Within r²SCAN, diffusion of the Al self-interstitial along the coincidence interface of NiAl(110) with Si-terminated 3C-SiC(111) (matched at 10:14 surface cells, rotated by 10.9°, SiC strained by 1.4% and -0.6%) (remark: this method missed its lab check; an idealized interface; the defect's lowest form includes an antisite, and might come apart) is found to have an E_segr vs the same defect in bulk NiAl (<0 = bound) of -3.80 eV.
diffusion of the Ni vacancy along the coincidence interface of NiAl(110) with Ta-terminated WC-type TaN(0001) (matched at 13:20 surface cells, rotated by 16.1°, TaN strained by 1.5% and -0.6%) was studied in PBEsol (remark: the same calculation in r2SCAN missed its lab check; an idealized interface; may depend on the cell's width), where its E_segr vs the same defect in bulk NiAl (<0 = bound) equals -0.44 eV.